According to rev-vdW-DF2, an ordered monolayer of the sulfonic acid C6H6O3S (R-SO3H → RSO3* + ½ H2, R = phenyl) on pristine Cu(111) (coverage 3.64 molecules nm⁻², 1 per surface cell) (remark: this kind of calculation missed its lab check; such tilts were far too large) has a tilt of the tails from the surface normal of 38 degrees.
At the rev-vdW-DF2 level, an ordered monolayer of the phosphonic acid C4H11O3P (R-PO(OH)2 → RPO3H* + ½ H2, R = butyl) on pristine Co(0001) (coverage 4.76 molecules nm⁻², 1 per surface cell) (remark: this kind of calculation missed its lab check; such tilts were far too large) shows a tilt of the tails from the surface normal of 19 degrees.